When intermetallic MnNi6Co [Amm2, No. 38] is calculated with r2SCAN+rVV10, the net spin moment is 1.20 μB/atom.
When MnCrN2F2 [Cmmm] (1 + 1 superlattice) is calculated with MS2, the net spin moment is 0.83 μB/atom.